Computed values

* β-Si3N4(0001) terminated with 6.0 NH2 and 6.0 NH groups per nm², reaction N-SiH2Cl* + N → N-SiHCl* + NH (hydrogen abstraction by a radical; following N-H* + SiH2Cl2 → N-SiH2Cl* + HCl; the grafted Si is bonded to one NH of the surface), simulation cell of area 1.50 nm²: r2SCAN+rVV10 (remark: not checked against measurements) barrier height ΔE‡ referenced to the adsorbed reactant state 0.42 eV, transition-state energy relative to the separated reactants 0.31 eV, backward activation energy from the adsorbed product complex 0.22 eV, maximum rise in energy from any state to a later one on the full reaction and desorption profile 0.44 eV
* α-quartz SiO2(0001) with 9.7 F per nm², etch step (*O)SiF3 + Cl(g) → *O• + SiClF3(g) (Cl• breaking the last Si-O back bond, from the Si side; once the site has reacted with 1 HF), 1.44 nm² cell: RPBE//r2SCAN+rVV10 (remark: r2SCAN+rVV10 missed its lab check on barriers; semilocal DFT tends to lower or remove radicals' barriers) intrinsic barrier from the adsorbed state 1.13 eV, backward barrier from the adsorbed product state 0.53 eV, effective activation energy Ea,eff (largest uphill climb from any state to a later one, desorption included) 1.23 eV
* clean Ge(001)-2×1, reaction SbH3(g) → SbH2* + H* (dissociative adsorption) at the two atoms of one dimer (bare Ge and bare Ge), 2.56 nm² cell: HSE06-D3(BJ)//r2SCAN+rVV10 (remark: r2SCAN+rVV10 missed its lab check on barriers; a barrierless path may exist) forward reaction barrier from the adsorbed state 0.69 eV, transition-state energy relative to the separated reactants -0.33 eV, ΔE‡_rev 1.77 eV
* (2×1)-reconstructed Si(100) surface with each dimer atom capped by a single F, etch step F2(g) → 2 F (together on the site's own Sn), with the surface's Si-Sn parted, and Si-F formed, and Sn-F parted (the first reaction of F2 near the Sn-Si dimer bond of (*Si)2(*SiF)SnF; Sn in place of the reacting Si atom), in-plane cell area of 1.18 nm²: r2SCAN+rVV10 (remark: this method missed its lab check on barriers; another bond may react more easily; no saddle was found) activation barrier with respect to the path's initial configuration 0.00 eV